Simulation summary

The reaction Mg-O + H2O → Mg-OH + H-O of one molecule with one Mg-O bond in MgSiO3 in the amorphous state (at one 3.04 Å bond picked as typical, with the attacked Mg bonded to 5 O, and the leaving O to 2 Si at angles of 77° and 149° to the bond, with the molecule beside it, before it reacts) was studied in r²SCAN+rVV10 (remark: a learned potential made the glass; other bonds change too), where its d(Mg–O) between the attacked and leaving atoms equals 3.04 Å, its separation between the Mg under attack and the incoming molecule's O equals 3.69 Å, its d(O_molecule–H_transferred) equals 0.98 Å and its distance between the leaving-group oxygen and the transferring hydrogen equals 4.74 Å.

Within r²SCAN+rVV10, the reaction Mg-O + H2O → Mg-OH + H-O of one molecule with one Mg-O bond in amorphous CaMgSi2O6 (at one 1.91 Å bond picked as typical, with the attacked Mg bonded to 4 O, and the leaving O to 1 Si, 1 Mg and 1 Ca at angles of 98° and 142° to the bond, with the molecule beside it, before it reacts) (remark: a learned potential made the glass; other bonds change too) is found to have a d(Mg–O) between the attacked and leaving atoms of 1.90 Å, a separation between the Mg under attack and the incoming molecule's O of 2.65 Å, a d(O_molecule–H_transferred) of 1.05 Å and a distance between the leaving-group oxygen and the transferring hydrogen of 2.50 Å.